Simulation summary

Cl1 Ir1 Te1 (P3m1, trigonal)
functional: rMGGAC
average electron effective mass: 0.89 m0

Al2 Cd1 In2 O8 Zn1 (Cm, monoclinic)
functional: r2SCAN+rVV10
average electron effective mass: 0.27 m0

Ge1 N4 Si1 Zn2 (I-4, tetragonal)
functional: r2SCAN meta-GGA
average electron effective mass: 0.26 m0

Al1 Bi2 O6 Sc1 (R3, rhombohedral)
functional: TM
average electron effective mass: 0.53 m0

Ca1 Cu2 S1 Se3 Sn1 (Cm, monoclinic)
functional: TASK
average electron effective mass: 0.29 m0

CsInS2 (R-3m)
functional: DFT-LDA
average electron effective mass: 0.20 m0

AlNbO4 (Cmmm)
functional: DFT (PBEsol)
average electron effective mass: 0.84 m0

Cr1 F6 Y1 (Fm-3m, cubic)
functional: DFT-LDA
remark: doubtful
average electron effective mass: 1.36 m0

Mg1 S6 Zn5 (C2/m, monoclinic)
functional: r2SCAN meta-GGA
remark: doubtful: two programs disagree under PBEsol
average electron effective mass: 0.32 m0

Hg1 Mg2 S3 Te1 Zn1 (Cm, monoclinic)
functional: r2SCAN meta-GGA
average electron effective mass: 0.20 m0

Hf3TiSe8 (P1)
functional: r2SCAN meta-GGA
average electron effective mass: 1.00 m0

Mg2ZnCdSe4 (Cm)
functional: DFT (PBEsol)
average electron effective mass: 0.14 m0

Bi1 In1 S6 Sb2 (R3m, rhombohedral)
functional: r2SCAN+D3(BJ)
average electron effective mass: 0.24 m0

Au2 Cs4 P1 Sb1 (Amm2, orthorhombic)
functional: LAK
remark: doubtful
average electron effective mass: 0.51 m0

SrBa3S4 (R-3m)
functional: DFT (PBEsol)
average electron effective mass: 0.43 m0

Ba6 Mg1 O8 Zn1 (R32, rhombohedral)
functional: r2SCAN meta-GGA
average electron effective mass: 0.61 m0

Sr2GaNbO6 (I4/m)
functional: rMGGAC
remark: doubtful
average electron effective mass: 1.46 m0

HfRuI6 (P-31m)
functional: LDA+SOC
average electron effective mass: 1.14 m0

Au3NbS3Te (R3m)
functional: HISS
average electron effective mass: 0.34 m0

Ba2LiO2Br (R-3m)
functional: r2SCAN+D4
average electron effective mass: 0.51 m0

Ba2Ag2Cd2S5 (C2/m)
functional: SG4
average electron effective mass: 0.22 m0

FrLuTe2 (P63/mmc)
functional: r2SCAN meta-GGA
average electron effective mass: 0.44 m0

Cd1 S4 Se1 Zn4 (Imm2, orthorhombic)
functional: r2SCAN meta-GGA
average electron effective mass: 0.17 m0

Ba1 Cs1 F6 Fr1 Sr1 (F-43m, cubic)
functional: WC
average electron effective mass: 0.44 m0